{"formula": "Mo", "sg": "Im-3m", "case": "Ru-C pair (Ru on Mo's site and interstitial C), 108-site supercell, 1.92 Å apart, sharing no host neighbours, C beside 5 Mo", "xc": "r2SCAN meta-GGA", "remark": "not checked against measurements", "binding energy (positive for attraction) [eV]": 0.482}